First-principles data

When a surface Mo atom (bonded to 10 Mo, and to 2 Cl and W of the adsorbate; 0.3 Å above the adsorbate-free surface's top heavy atom; one of 2 alike) beside reacted WCl5 (split into ClW (on Mo) and 4 × Cl (on Mo)) on clean Mo(110) surface (areal coverage of 0.89 per square nanometer) is calculated with r2SCAN ΔSCF on r2SCAN+rVV10 geometries (remark: its lab check passed, but had no case like this; other products may be lower), the Fermi-referenced Mo 3d5/2 XPS binding energy calibrated to a single measured peak is 227.90 eV, the molybdenum 3d5/2 core-electron binding energy shift (ΔCEBE) from the same level in the substrate is 0.00 eV, the Mo 3d5/2 core-level shift excluding final-state screening, relative to the same line of the substrate is 0.19 eV and the final-state (screening) contribution to the Mo 3d5/2 binding energy shift from the substrate line is -0.19 eV.